Simulation summary

According to MACE-MPA-0 (machine-learned potential), TiCu2Al (space group P4/mmm) (remark: doubtful: it relaxed to a cell whose proportions differ from the given one's by over 8%) has a formation enthalpy of -0.21 eV per atom.
At the WC level, Cs3Cu2I (space group P4/mmm) (remark: doubtful: it includes the strain energy of another functional's geometry) shows a formation enthalpy of -0.24 eV per atom.
According to GGA-PBEsol, Mn2N (space group Pnnm) has a formation enthalpy of -0.43 eV per atom.
According to optB88-vdW, TaMoC2 (space group P-6m2) (2 + 2 superlattice) (remark: doubtful: it includes the strain energy of another functional's geometry) has a formation enthalpy of -0.29 eV per atom.
At the SevenNet-l3i5 (machine-learned potential) level, delafossite CuAlO2 (space group R-3m) shows a formation enthalpy of -2.08 eV per atom.
According to SOGGA, Ir2SnGe (space group P-6m2) (1 + 1 superlattice) has a formation enthalpy of -0.21 eV per atom.
At the LDA level, Ti2Ge (space group I4/mcm) shows a formation enthalpy of -0.63 eV per atom.
According to PET-OMat-S+D3(BJ) (machine-learned potential), Fe4Ti2SiGe (space group P4/mmm) (1 + 1 superlattice) has a formation enthalpy of -0.69 eV per atom.
At the PET-OMat-S (machine-learned potential) level, PdPtNi6 (space group P-3m1) (2 + 2 superlattice) shows a formation enthalpy of 0.00 eV per atom.
According to GGA-PBEsol, VFe2NiPt (space group P2/m) (1 + 1 superlattice) (remark: doubtful) has a formation enthalpy of -0.18 eV per atom.
According to r²SCAN, MoO3 (space group P63) has a formation enthalpy of -2.07 eV per atom. As measured, MoO3 (Pnma) has a formation enthalpy of -180 kcal/mol.
At the GGA-PBEsol level, LaScPd2InGa (space group P2/m) (1 + 1 superlattice) shows a formation enthalpy of -0.78 eV per atom.